According to HSE06 on r2SCAN geometries, a Ga atom (bonded to 4 O; 3.47 Å from the defect) at an O vacancy with one H 2.2 Å away (charge -1; as H on metal; the missing O was bonded to 4 In; the metals nearest to the vacant site are In at 1.8 Å, In at 2.0 Å, In at 2.4 Å, In at 2.6 Å and In at 3.7 Å) in amorphous InGaZnO_x (In/Ga/Zn molar ratio 3/1/1) (remark: such values missed their lab check; a learned potential made the glass; it may ionize in a larger cell; metals trap two of the electrons, and in HSE06 such forms are almost never as stable as charge +1) has a ⁷¹Ga quadrupole coupling constant (C_Q) of 12.9 MHz.

According to HSE06 on r2SCAN geometries, a Ga atom (bonded to 4 O at 1.82 to 1.86 Å) in amorphous GaZnO_x (Ga/Zn = 2/1) (undefected host, quenched structure no. 6) (remark: such values missed their lab check; a learned potential made the glass; the sign means little, as η is near 1) has a ⁷¹Ga quadrupole coupling constant (C_Q) of 13.1 MHz.

At the HSE06 on r2SCAN geometries level, a Ga atom (bonded to 5 O at 1.89 to 1.98 Å) in amorphous InGaO_x (In/Ga = 1/5) (undefected host, quenched structure no. 4) (remark: such values missed their lab check; a learned potential made the glass) shows a ⁷¹Ga quadrupole coupling constant (C_Q) of 26.6 MHz.

At the DFT-r2SCAN level, a Ga atom (bonded to 4 O; 2.76 Å from the defect) at interstitial H (charge -1; as a hydroxyl; nearest metals Ga at 2.4 Å, Zn at 2.5 Å, Ga at 2.8 Å, In at 2.8 Å and Zn at 3.0 Å) in amorphous In-Ga-Zn oxide (In:Ga:Zn = 1:4:1) (remark: such values missed their lab check; a learned potential made the glass; metals trap two of the electrons, and in HSE06 such forms are almost never as stable as charge +1) shows a ⁷¹Ga quadrupole coupling constant (C_Q) of 19.2 MHz and an electric-field-gradient (EFG) asymmetry η of 0.47.

According to HSE06 on r2SCAN geometries, a Ga atom (bonded to 6 O at 1.93 to 2.12 Å) in amorphous In-Ga oxide (In:Ga = 1:2) (defect-free, quenched sample 3) (remark: such values missed their lab check; a learned potential made the glass) has a ⁷¹Ga quadrupole coupling constant (C_Q) of -13.4 MHz.

According to DFT-r2SCAN, a Ga atom (bonded to 4 O; 3.13 Å from the defect) at interstitial H (charge -1; as a hydroxyl; nearest metals Ga at 2.5 Å, In at 2.7 Å, Ga at 2.9 Å, In at 2.9 Å and Ga at 3.1 Å) in amorphous InGaZnO_x (In/Ga/Zn molar ratio 2/3/1) (remark: such values missed their lab check; a learned potential made the glass; metals trap two of the electrons, and in HSE06 such forms are almost never as stable as charge +1) has a ⁷¹Ga quadrupole coupling constant (C_Q) of 20.0 MHz and an electric-field-gradient (EFG) asymmetry η of 0.65.

At the LAK on r2SCAN geometries level, a Ga atom (bonded to 4 O; to 5 O without the defect; 3.08 Å from the defect) at interstitial H (charge +1; as a hydroxyl; nearest metals Zn at 2.4 Å, Ga at 2.4 Å, In at 2.4 Å, Zn at 2.6 Å and In at 2.7 Å) in amorphous InGaZnO_x (In/Ga/Zn molar ratio 2/1/3) (remark: such values missed their lab check; a learned potential made the glass; includes a lasting rearrangement of the glass) shows a ⁷¹Ga quadrupole coupling constant (C_Q) of 15.2 MHz.

At the LAK on r2SCAN geometries level, a Ga atom (bonded to 4 O; to 5 O without the defect; 3.28 Å from the defect) at an O vacancy holding two H (charge +2; as one H on metal and a hydroxyl; the missing O was bonded to 3 Ga; nearest metals Ga at 1.8 Å, Ga at 1.8 Å, Ga at 2.3 Å, Ga at 2.9 Å and Ga at 3.3 Å) in glassy Ga2O3 (remark: such values missed their lab check; a learned potential made the glass) shows a ⁷¹Ga quadrupole coupling constant (C_Q) of -21.3 MHz.

At the DFT-r2SCAN level, a Ga atom (bonded to 5 O at 1.86 to 2.01 Å) in amorphous GaZnO_x (Ga/Zn = 1/5) (undefected host, quenched structure no. 6) (remark: such values missed their lab check; a learned potential made the glass) shows a ⁷¹Ga quadrupole coupling constant (C_Q) of 3.8 MHz and an electric-field-gradient (EFG) asymmetry η of 0.49.

According to HSE06 on r2SCAN geometries, a Ga atom (bonded to 4 O; 3.70 Å from the defect) at interstitial H (charge -1; as H on metal; nearest metals Zn at 1.7 Å, In at 1.8 Å, In at 2.6 Å, In at 3.3 Å and Ga at 3.7 Å) in amorphous InGaZnO_x (In/Ga/Zn molar ratio 3/2/1) (remark: such values missed their lab check; a learned potential made the glass; usually not the lowest form at this charge) has a ⁷¹Ga quadrupole coupling constant (C_Q) of 22.7 MHz.

At the HSE06 on r2SCAN geometries level, a Ga atom (with a share of the trapped electrons; neighbours O at 1.84, 1.89 and 1.91 Å; nearest metal In at 2.85 Å; 1.7 Å from the defect) at an O vacancy (charge 0; the missing O was bonded to 1 In, 1 Ga and 1 Zn; nearest metals Ga at 1.7 Å, In at 1.8 Å, Zn at 1.9 Å, Ga at 3.7 Å and In at 4.0 Å) in amorphous InGaZnO_x (In/Ga/Zn molar ratio 1/2/1) (remark: such values missed their lab check; a learned potential made the glass) shows a ⁷¹Ga quadrupole coupling constant (C_Q) of -16.2 MHz and an electric-field-gradient (EFG) asymmetry η of 0.27.

According to DFT-r2SCAN, a Ga atom (bonded to 4 O; 2.99 Å from the defect) at an O vacancy (charge 0; the missing O was bonded to 3 In; nearest metals In at 1.6 Å, In at 2.2 Å, In at 2.6 Å, In at 2.8 Å and Ga at 3.0 Å) in amorphous InGaO_x (In/Ga = 3/1) (remark: such values missed their lab check; a learned potential made the glass) has a ⁷¹Ga quadrupole coupling constant (C_Q) of 8.0 MHz and an electric-field-gradient (EFG) asymmetry η of 0.35.

According to LAK on r2SCAN geometries, a Ga atom (bonded to 4 O; 3.80 Å from the defect) at an O vacancy holding one H (charge -1; as H on metal; the missing O was bonded to 2 Ga and 1 Zn; nearest metals Ga at 1.5 Å, Ga at 1.6 Å, Zn at 2.0 Å, Ga at 3.5 Å and Zn at 3.5 Å) in amorphous InGaZnO_x (In/Ga/Zn molar ratio 1/3/2) (remark: such values missed their lab check; a learned potential made the glass; metals trap two of the electrons, and in HSE06 such forms are almost never as stable as charge +1) has a ⁷¹Ga quadrupole coupling constant (C_Q) of -14.7 MHz.

At the DFT-r2SCAN level, a Ga atom (bonded to 5 O; 2.90 Å from the defect) at an O vacancy (charge +2; the missing O was bonded to 2 In and 1 Ga; nearest metals Ga at 2.0 Å, In at 2.3 Å, In at 2.6 Å, Ga at 2.9 Å and Ga at 3.7 Å) in amorphous InGaO_x (In/Ga = 2/1) (remark: such values missed their lab check; a learned potential made the glass) shows a ⁷¹Ga quadrupole coupling constant (C_Q) of 10.5 MHz and an electric-field-gradient (EFG) asymmetry η of 0.87.

At the HSE06 on r2SCAN geometries level, a Ga atom (bonded to 4 O; 3.91 Å from the defect) at interstitial H (charge -1; as a hydroxyl; nearest metals Ga at 2.4 Å, Ga at 2.5 Å, Zn at 2.8 Å, Ga at 2.8 Å and Zn at 3.3 Å) in amorphous GaZnO_x (Ga/Zn = 1/2) (remark: such values missed their lab check; a learned potential made the glass; it may ionize in a larger cell; metals trap two of the electrons, and in HSE06 such forms are almost never as stable as charge +1; includes a lasting rearrangement of the glass) shows a ⁷¹Ga quadrupole coupling constant (C_Q) of 11.7 MHz.

According to DFT-r2SCAN, a Ga atom (bonded to 4 O; 3.22 Å from the defect) at interstitial H (charge -1; as H on metal; nearest metals Ga at 1.6 Å, Ga at 2.7 Å, Ga at 3.2 Å, Ga at 3.2 Å and Zn at 3.4 Å) in amorphous GaZnO_x (Ga/Zn = 5/1) (remark: such values missed their lab check; a learned potential made the glass; usually not the lowest form at this charge; includes a lasting rearrangement of the glass) has a ⁷¹Ga quadrupole coupling constant (C_Q) of 13.5 MHz and an electric-field-gradient (EFG) asymmetry η of 0.80.